Simulation summary

FrGdZnPo3 (space group #63) by r²SCAN+rVV10 -> magnetization M 0.00 Bohr magnetons per atom
CaAl3 (space group P63/mmc) by r2SCAN -> G-modulus 37.1 GPa, elastic modulus (E) 93.2 GPa, Poisson ratio (ν) 0.26, theoretical density 2.47 g/cm³, modulus of hydrostatic compression 63.4 GPa, elastic anisotropy index Aᵁ 0.03
TlAmTe2 (space group R-3m) by r²SCAN+rVV10 -> magnetization M 0.00 Bohr magnetons per atom
K3AlF6 (potassium hexafluoroaluminate) (space group #225) by r2SCAN -> mean atomic volume 15.6 Å³ per atom
LiCa2ReN4 (space group P21/m) by r2SCAN -> VB1–VB2 splitting 0.31 eV
La2Pt3AuSb4 (space group #115) by r2SCAN -> Au 5d electron count per atom (filled states) 9.6, normalized first moment of the occupied Au 5d projected density of states about EF -5.38 eV, Sb 5s electron count per atom (filled states) 1.6, normalized first moment of the occupied Sb 5s projected density of states about EF -10.17 eV, Sb 5p electron count per atom (filled states) 3.4, normalized first moment of the occupied Sb 5p projected density of states about EF -4.14 eV
Y3Mg3PtCuAg (space group #174) by r2SCAN -> electric field gradient Vzz at Y 4.09 ×10²¹ V/m², asymmetry parameter of the electric field gradient at Y 0.21, electric field gradient Vzz at Mg -0.48 ×10²¹ V/m², asymmetry parameter of the electric field gradient at Mg 0.04, unsigned quadrupole coupling constant (QCC) of Mg 2.29 MHz, highest-frequency Mg NQR line 0.687 MHz
Sr2Ir4GeSb3 (space group #115) by r2SCAN -> hyperbolic bandwidth 0.00 eV, interband ε2 averaged over 800–2500 nm 38
Sc10Sb3As3 (space group #189) by r2SCAN -> N(EF) including spin-orbit coupling 0.60 per eV per atom
YFeCoB2 (space group I-4m2) by r2SCAN -> perceptual lightness L* 71, a* -1, CIELAB b* 11, C* value in CIELAB color space 11
MnIr5Al6 (space group #65), Mössbauer signal from 193Ir nuclei by r2SCAN -> mean isomer shift δ with respect to metallic iridium -0.31 mm/s
ScCrF5 (space group #14) by r²SCAN+U shifted to the HSE06 gap -> refractive index n for 589 nm light polarised almost normal to the a–b plane 1.47, nb(589 nm) 1.49, refractive index at 589 nm in a direction 8° from the a axis 1.50
Sr2Ag4In3Ga (space group #115) by r2SCAN -> mean Bader effective charge QB of Sr 1.41 e, mean Bader effective charge QB of Ag -0.65 e, mean Bader effective charge QB of In -0.03 e, mean Bader effective charge QB of Ga -0.12 e
SrCu(SO4)2 (space group #2) by r2SCAN -> electron effective mass me* at 19° from a 8.9 m0
PuRhPdAu (space group #47) by r2SCAN -> N_6d(EF) of Pu in states/(eV·Pu atom) 0.13, N_5f(EF) of Pu in states/(eV·Pu atom) 1.05, N_4d(EF) of Rh in states/(eV·Rh atom) 0.35, N_4d(EF) of Pd in states/(eV·Pd atom) 0.059, N_5d(EF) of Au in states/(eV·Au atom) 0.015
Y3Rh7As4 (space group C2/m) by r2SCAN -> perceptual lightness L* 77, a* 1, CIELAB b* 5, C* value in CIELAB color space 5
UV3O10 (space group #2) by r²SCAN+U -> mean atomic volume 12.2 Å³ per atom
In2Ga4Sn (space group #65) by r2SCAN -> smallest gallium–gallium separation d_min 2.84 angstrom, shortest In–Ga distance 3.09 angstrom, smallest tin–tin separation d_min 3.12 angstrom
Y2Cr3O12 (space group Fddd) by r2SCAN -> mean atomic volume 13.9 Å³ per atom
NiSnSe4 (space group #74) by r2SCAN -> computed fundamental gap including spin–orbit effects 0.00 eV
SrNiPdGe2 (space group #119) by r2SCAN -> formation energy per atom -0.59 eV atom⁻¹
UFeGeN (space group P4/nmm) by r2SCAN -> N(EF) including spin-orbit coupling 0.81 per eV per atom
Nb5Pd4As4 (space group #87) by r2SCAN -> perceptual lightness L* 76, a* -1, CIELAB b* 1, C* value in CIELAB color space 1
Ti3Fe2Al3 (space group #189) by r2SCAN -> μ0M 0.17 T, spin polarization P at the Fermi energy -13 %